Simulation summary

Au<sub>2</sub>InAlSe<sub>4</sub> (I-4, #82) was studied in r²SCAN, where its density equals 6.826 g/cm³, its mean distance to the nearest neighbour equals 2.489 Å, its lattice constant a equals 5.979 Å, its lattice constant c equals 11.59 Å and its mean distance from the Au site to its 4 nearest neighbours equals 2.617 Å.